Simulation summary

| compound | symmetry | system | functional | remark | result | experimental value |
|---|---|---|---|---|---|---|
| gaseous butyrolactone | - | name: γ-butyrolactone | binary-encounter-Bethe (BEB) theory on Hartree-Fock orbitals with an ωB97M-V threshold | not checked against measurements | total electron-impact ionization cross section at 12 eV 0.144 Å²; total electron-impact ionization cross section at 15 eV 0.669 Å²; total electron-impact ionization cross section at 20 eV 2.50 Å²; total electron-impact ionization cross section at 30 eV 6.04 Å²; total electron-impact ionization cross section at 50 eV 9.56 Å²; total electron-impact ionization cross section at 70 eV 10.7 Å² | - |
| gaseous TiCl4(CO) | - | name: carbonyltetrachlorotitanium | r2SCAN-D4//ωB97X-D3(BJ) | not checked against measurements | vertical ionization energy 10.83 eV; adiabatic ionization energy 10.22 eV; vertical electron affinity 1.98 eV; adiabatic electron affinity 2.69 eV; anion vertical detachment energy 2.95 eV | - |
| Ti$_{3}$SiC$_{2}$ | P6$_{3}$/mmc, hexagonal | interstitial Co (Co$_{\mathrm{i}}$) diffusion | optB86b-vdW on r2SCAN geometries | not checked against measurements | migration barrier (within the (001) plane) 0.30 eV; upper bound on the migration barrier (in all three dimensions) 5.59 eV; solution energy at the highest saddle (against bulk Co) 0.84 eV | - |
| gas-phase dissociative ionization e⁻ + SnMe2(NH2) → SnMe2 + NH2⁺ + 2 e⁻ | - | - | CCSD(T)//ωB97X-D3(BJ) | not checked against measurements | thermochemical threshold energy at 0 K 13.21 eV | - |
| gas-phase reaction Ti(NMe2)3(SMe) → Ti(NMe2)3 + SMe | - | - | a collision-limit estimate on r2SCAN-D4//PBE0-D3(BJ) | not checked against measurements | log10 of an upper bound on the high-pressure rate constant in s⁻¹ (200 °C) -18.6; log10 of an upper bound on the high-pressure rate constant in s⁻¹ (300 °C) -12.1; log10 of an upper bound on the high-pressure rate constant in s⁻¹ (400 °C) -7.5 | - |
| wurtzite AlN co-doped with Ca (8.33% of cation sites) and Zr (8.33% of cation sites) | - | fully relaxed, single Al$_{40}$Ca$_{4}$Zr$_{4}$N$_{48}$ SQS, single domain | HSE06 | not checked against measurements | elastic constant C11 328 GPa; elastic constant C12 138 GPa; elastic constant C13 118 GPa; elastic constant C33 285 GPa; elastic constant C44 101 GPa | - |
| the reaction CHCCHCHCHCHO* → CHCCHCCHCHO* + H* on Ru(0001) | - | - | harmonic transition-state theory on r2SCAN+rVV10//rev-vdW-DF2 | the same calculation in rev-vdW-DF2 missed its lab check on barriers | log10 of the forward rate constant in s⁻¹ (200 °C) 10.4; log10 of the forward rate constant in s⁻¹ (300 °C) 10.9; log10 of the forward rate constant in s⁻¹ (400 °C) 11.3; log10 of the backward rate constant in s⁻¹ (300 °C, per site at unit coverages) 6.3 | - |
| gaseous Ir(allyl)(CO) | - | name: (allyl)(carbonyl)iridium | ωB97M-V//ωB97X-D3(BJ) | - | Ir 5d share of the orbital emptied by vertical ionization 82 %; Ir 6s share of the orbital emptied by vertical ionization 13 %; root-mean-square radius of the orbital emptied by vertical ionization 1.3 Å | - |
| ZrAl$_{3}$ intermetallic | I4/mmm, tetragonal | (101) facet, outer planes as cut: Al/Al/Zr/Al at depths of 0.0/0.5/1.0/1.5 Å, axes: 4.0 × 4.0 × 17.3 Å | RPBE//rev-vdW-DF2 | not checked against measurements | work function 4.00 eV | ZrAl3 (phase not stated): work function 3.31 eV (1400 K, approximate) |
| amorphous Si2N2O with 1.7 NH2, 3.4 OH and 3.4 NH per nm² | - | reaction O-H* + GeH4 → O-GeH3* + H2, 1.18 nm² cell, gas at 10 Pa | transition-state theory on optB88-vdW//r2SCAN+rVV10 | r2SCAN+rVV10 missed its lab check on sticking probabilities; its edge-sharing tetrahedra may be unusually reactive; one patch of a glass that a learned potential made; the slab has a lower form | Arrhenius activation energy of the reaction from the adsorbed state (250 °C) 1.38 eV; log10 of the rate constant of the reaction from the adsorbed state in s⁻¹ (250 °C) -2.2; log10 of the reverse rate constant in s⁻¹ (250 °C) -4.7; log10 of the reaction probability per collision (250 °C) -14.2 | - |
| bare (100) face of W | - | one impact of a neutral 8 eV He atom, incident along the normal, on a line that passes 0.42 Å from W at the top and 1.76 Å from W 1.5 Å below the top, slab at 0 K | r2SCAN molecular dynamics | not checked against measurements; one trajectory, not a mean | number of the slab's bonds left broken 0.00 | - |
| gas-phase reaction W(NEtMe)6 → W(NHMe)(NEtMe)5 + C2H4 | - | - | transition-state theory on PBE0-D3(BJ) | not checked against measurements | log10 of the high-pressure rate constant in s⁻¹ (200 °C) -17.5; log10 of the high-pressure rate constant in s⁻¹ (300 °C) -12.2; log10 of the high-pressure rate constant in s⁻¹ (400 °C) -8.4 | - |
| CO2 adsorbed on Si-terminated MnP-type RhSi(011) (axes b < a < c) | - | - | detailed balance with unit sticking on r2SCAN+rVV10//rev-vdW-DF2 | the same calculation in rev-vdW-DF2 missed its lab check on binding energies | log10 of the desorption rate constant in s⁻¹ (200 °C) 6.8; log10 of the desorption rate constant in s⁻¹ (300 °C) 8.4; log10 of the desorption rate constant in s⁻¹ (400 °C) 9.5 | - |
| a-Al$_{2}$O$_{3}$ slab with 7.2 surface OH per nm² | - | reaction O-H* + Ru(EtCp)2 → O-Ru(EtCp)* + EtCpH (Ru(EtCp)2 = bis(ethylcyclopentadienyl)ruthenium) at a full inhibitor layer of acetylacetone (enol) (bound by Hacac + OH* → C5H7O2* + H2O; 3.6 per nm²), less one molecule per cell,, 1.11 nm² supercell | r2SCAN+rVV10 | not checked against measurements; one patch of a glass that a learned potential made; the slab has a lower form | reaction energy (from the separated reactants to the adsorbed products) 1.79 eV | - |
| 4H-SiC (space group P6₃mc) in which P replaces 2.08% of the C atoms (1.0×10²¹ cm⁻³) | - | charge-neutral periodic doping, hexagonal site bonded to 4 silicon atoms, cell fixed to the undoped r2SCAN lattice, dopant site symmetry 3m, no spin-orbit interaction | HSE06 on r2SCAN geometries | this method missed its lab check; another form is close in energy, and other methods may prefer it | calculated change in the band gap (undoped host with as many electrons in jellium) -0.034 eV; optical effective mass (undoped host with as many electrons in jellium) 0.416 m_e; unscreened plasma energy (undoped host with as many electrons in jellium) 1.83 eV | - |
| gaseous InBr3(SMe2) | - | name: tribromo(dimethyl sulfide)indium | ωB97M-V//ωB97X-D3(BJ) | DFT may falsely share the charge between the ion's pieces | change in the cation's energy on relaxing from the neutral's geometry (the cation is in loosely held pieces) -1.09 eV | - |
| InGaZnO$_{4}$ (indium gallium zinc oxide) | P2/m, monoclinic | In$_{\mathrm{i}}$ center, Ga and Zn ordered in rows, charge +3, on the In site with 6 O at 2.17 to 2.23 Å, atom: In with 5 O at 2.03 to 2.20 Å and 1 Zn at 2.90 Å, part of the defect | r2SCAN ΔSCF | such values missed their lab check, which had only other elements | core-level In 3d binding-energy shift (relative to the mean over In's sites in the perfect crystal) 1.26 eV; initial-state part of the In 3d shift (relative to the mean over In's sites in the perfect crystal) 1.28 eV; final-state (screening) part of the In 3d shift (relative to the mean over In's sites in the perfect crystal) -0.02 eV | - |
| gas-phase reaction SnCp2 → SnCp + Cp | - | - | a collision-limit estimate on ωB97M(2)//PBE0-D3(BJ) | not checked against measurements | log10 of an upper bound on the high-pressure rate constant in s⁻¹ (200 °C) -10.8; log10 of an upper bound on the high-pressure rate constant in s⁻¹ (300 °C) -5.3; log10 of an upper bound on the high-pressure rate constant in s⁻¹ (400 °C) -1.5 | - |
| 4H-SiC (P63mc) with Ga on 2.08% of the C sites (1.0×10²¹ cm⁻³) | - | periodic array of neutral dopants, site beside 4 Si (hexagonal), at the undoped r2SCAN lattice, site symmetry 3m, no spin-orbit coupling | HSE06 on r2SCAN geometries | not checked against measurements; another form is close in energy, and other methods may prefer it; the valence band edge is ill-defined | calculated mean energy of the lowest minority-spin Ga p level in the gap (above the valence band edge) 0.76 eV; calculated bottom of the lowest minority-spin Ga p level in the gap (above the valence band edge) 0.75 eV; calculated top of the lowest minority-spin Ga p level in the gap (above the valence band edge) 0.77 eV; filling of the lowest minority-spin Ga p level in the gap 100 %; share on Ga of the lowest minority-spin Ga p level in the gap 30 % | - |
| surface-bound SiCl$_{2}$OCH$_{3}$ on silicon-terminated TaSi$_{2}$(10-12) | - | - | rev-vdW-DF2 | - | net Bader charge on the adsorbate -0.66 e; work function change on adsorption (one adsorbate per 1.53 nm²) -0.17 eV; highest harmonic wavenumber of the adsorbate 3066 cm-1 | - |
| m-HfO$_{2}$ | - | Ti$_{\mathrm{i}}$ center, μ$_{tot}$(q = -1) = 1 μB, μ$_{tot}$(q = -2) = 0 μB | DD-r2SCAN | the host also self-traps holes; such values missed their lab check | emission width at 0 K (hole capture at charge -2) 0.42 eV | - |
| gallium-doped wurtzite Al$_{0.67}$Sc$_{0.33}$N (8.33% of cation sites) | - | film orientation (0001), 0% biaxial strain, Al$_{28}$Sc$_{16}$Ga$_{4}$N$_{48}$ simulation cell, one quasi-random structure | PBEsol | not checked against measurements | longitudinal sound speed along c at open circuit 8.20 km/s | - |
| free-standing (010) slab of monoclinic (P21/c) ZrO$_{2}$ with 6 cation layers | - | adsorbate density 4 H$_{2}$O/27 Å² on each face | r2SCAN+rVV10 | not checked against measurements | mean bond length in cation layer 1 (counted from the surface, mean of both faces) 2.146 Å; mean bond length in cation layer 2 (counted from the surface, mean of both faces) 2.144 Å; mean bond length in cation layer 3 (counted from the surface, mean of both faces) 2.143 Å | - |
| gas-phase dissociative electron attachment e⁻ + TeEtCl → TeCl⁻ + C2H5 | - | - | CCSD(T)//ωB97X-D3(BJ) | not checked against measurements | thermochemical threshold energy at 0 K -0.14 eV | - |
| 4H-SiC | P63mc | Fe on Si's site, 4H polytype, charge -2, spin 2, on the hexagonal site of Si, about Cs symmetry, nucleus: C with 3 Si at 1.82 to 1.83 Å and 1 Fe at 2.04 Å, 2.04 Å from the atom with the most spin | HSE06 | sensitive to the k-mesh | principal ¹³C hyperfine value (smallest in size) -0.19 MHz; principal ¹³C hyperfine value (middle in size) -4.86 MHz; principal ¹³C hyperfine value (largest in size) -5.08 MHz; core-polarization part of the isotropic ¹³C hyperfine coupling -0.78 MHz | - |
| Ga$_{2}$O$_{3}$ in the amorphous phase | - | O atom (bonded to 3 Ga; 2.84 Å from the defect) at interstitial H (charge +1; as a hydroxyl; nearest metals Ga at 2.4 Å, Ga at 2.5 Å, Ga at 2.5 Å, Ga at 2.7 Å and Ga at 2.8 Å) | r2SCAN | not checked against measurements; a learned potential made the glass; without the cell's charged background, about 0.2 eV higher per unit of positive charge; with the core hole its sign may differ | initial-state O 1s binding-energy shift (relative to its element's mean in the defect-free film) -0.08 eV; initial-state O 1s binding-energy shift (relative to the same atom without the defect) -0.07 eV | - |
| In-Ga-Zn oxide (amorphous, 1:3:6 metal atomic ratio) | - | Zn atom (bonded to 4 O; 3.64 Å from the defect) at interstitial H (charge -1; as a hydroxyl; nearest metals Ga at 2.3 Å, Zn at 2.4 Å, Zn at 2.7 Å, Zn at 2.8 Å and In at 3.0 Å) | r2SCAN | such values missed their lab check; a learned potential made the glass; metals trap two of the electrons, and in HSE06 such forms are almost never as stable as charge +1 | quadrupole coupling C_Q of ⁶⁷Zn 21.0 MHz; field-gradient asymmetry η 0.66 | - |
| perovskite-phase SrSnO$_{3}$ | - | film orientation (001), biaxial strain +3%, space group Pnma (No. 62) | r2SCAN+rVV10 | not checked against measurements | strain energy relative to the stress-free cell 104.0 meV per formula unit; mean in-plane stress (positive if tensile) 8.3 GPa | - |
| antiperovskite Ti$_{3}$InC | Pm-3m, cubic | - | r2SCAN + Boltzmann transport with electron-phonon scattering | this method missed its lab check | phonon-limited resistivity at 295 K 43.1 μΩ cm; electron mean free path at 295 K, as ρλ over the phonon-limited resistivity 3.85 nm | - |
| Cl atom elimination upon electron attachment to isolated ZnCl$_{2}$(AsH$_{3}$) yielding ZnCl(AsH$_{3}$)⁻ as fragments held weakly together | - | - | ωB97M-V//ωB97X-D3(BJ) | not checked against measurements | thermochemical threshold energy at 0 K 2.34 eV | - |
| Ti vacancy in a stack of monoclinic HfO2(010) between TiN(001) electrodes with 3.7 more O per nm² | - | in the interfacial atomic layer of the electrode at interface 1, 5 N and 1 O nearest neighbours, areal density 9.4×10¹³ cm⁻² | PBEsol | one site in one model; not checked against measurements | formation energy at the electrode's Fermi level (against hcp Ti) 5.01 eV | - |
| alpha-Ge | - | Mn$_{\mathrm{i}}$ center | r2SCAN | - | Bader charge of the Mn atom (defect charge +2) 0.88 e; Bader charge of the Mn atom (defect charge +1) 0.69 e; Bader charge of the Mn atom (defect charge 0) 0.58 e | - |